Simulation summary

A neutral Ge vacancy in Ba3Rh4Ge4 (space group I-43m) (Ge-rich) was studied in r2SCAN, where its defect formation enthalpy ΔH_f equals 1.89 eV. Within r2SCAN, a neutral Li vacancy in LiN3 (space group C2/m) (Li-rich) is found to have a defect formation enthalpy ΔH_f of 2.44 eV. A neutral missing I atom in Cs5U2S4ICl8 (space group Immm) (I-rich conditions) was studied in r²SCAN+rVV10, where its defect formation enthalpy ΔH_f equals 2.36 eV. A neutral missing As atom in ordered GaSb0.5As0.5 (space group I-42d) (As-rich conditions) was studied in r²SCAN+rVV10, where its defect formation enthalpy ΔH_f equals 3.43 eV.